DFT results

Q: What does HSE06-D3//r2SCAN+rVV10 give for CO2 adsorbate on OH/NH-terminated β-Si3N4(0001) (6.0 OH nm⁻², 6.0 NH nm⁻²) (non-dissociative adsorption, θ = 0.67 nm⁻²) (remark: not checked against measurements; the surface is metastable, as it has a lower form)?
A: The energy of adsorption, negative when adsorption is favorable is -0.27 eV.

Q: What does optB88-vdW//rev-vdW-DF2 give for O3 on EtCp-precovered Ru(0001) (1.9 EtCp/nm²) (1.59 nm² surface supercell) (remark: the same calculation in rev-vdW-DF2 missed its lab check on clean surfaces; includes a transfer of charge that depends on the cell, and is probably overstated; an adsorbed state may be short-lived; only a state on top of the layer, and a chemisorbed one may have been missed; it may split as it lands)?
A: The Ead (negative = bound) is -1.21 eV.

Q: What does r2SCAN+rVV10 give for N2 adsorbed on Si(110), with one H on each top Si atom (coverage 0.80 per nm², intact) (remark: not checked against measurements)?
A: The energy of adsorption, negative when adsorption is favorable is -0.08 eV.

Task: estimate the optB88-vdW//rev-vdW-DF2 result for SiO(ads) on Mo3Si(110) with Si termination (remark: the same calculation in rev-vdW-DF2 missed its lab check).
Answer: Ead (negative = bound) -2.52 eV and E_form (ref. H2O(g), SiH4(g), H2(g)) -1.29 eV

Q: What does ωB97M-V//r2SCAN+rVV10 give for Ru(EtCp)2 adsorbed on fluorinated α-Al2O3(0001), with 15.3 bridging F per nm² (non-dissociative adsorption, θ = 0.73 nm⁻²) (remark: not checked against measurements)?
A: The energy of adsorption, negative when adsorption is favorable is -0.68 eV.

Q: What does HSE06-D3//r2SCAN+rVV10 give for SiH2(NHtBu)2 adsorbed on bare rutile SnO2(110) (non-dissociative adsorption, θ = 0.58 nm⁻²) (remark: not checked against measurements; depends on the slab's thickness; at best metastable, as a reacted form is lower in r2SCAN+rVV10)?
A: The energy of adsorption, negative when adsorption is favorable is -2.71 eV.

Task: estimate the rev-vdW-DF2//r2SCAN+rVV10 result for 3-hexyne adsorbed on amorphous Si2N2O with 1.7 NH2, 3.4 OH and 3.4 NH per nm² (coverage 0.85 per nm², intact) (remark: not checked against measurements; one small patch, and a learned potential made the glass; the surface is metastable, as it has a lower form).
Answer: energy of adsorption, negative when adsorption is favorable -0.66 eV

Task: estimate the vdW-DF2 result for AlH3(NMe3) adsorbed on bare NiAl(110) (non-dissociative adsorption, θ = 1.08 nm⁻²) (remark: the same calculation in r2SCAN+rVV10 missed its lab check).
Answer: energy of adsorption, negative when adsorption is favorable -0.84 eV